First-principles data

DFT-r2SCAN run on wurtzite AlN (P63mc), Si on Al's site next to Y on Al's site, charge 0, C1 symmetry finished: mean distance from Si to 3 N neighbours (for the defect's Si) = 1.798 Å, net spin moment = 1 μB